Formula; Functional; Remark; Result
ZrB₂ deposited on AlGaSb₂(110); r2SCAN with HSE06 band edges; "this method failed a lab check: a barrier's change between two contacts on one III–V crystal; this method failed a lab check: a barrier's change between two nitrides or other such compounds on Si or Ge"; "Ec − EF at the interface 0.484 eV; EF − Ev at the interface 0.364 eV"
perovskite CaSnO₃(010) on a defect chalcopyrite ZnIn₂Se₄(100) substrate; r2SCAN+rVV10; -; "work of separation W_sep 0.636 J/m²; shortest distance across the interface 2.02 angstrom; interfacial dipole shift -0.753 eV"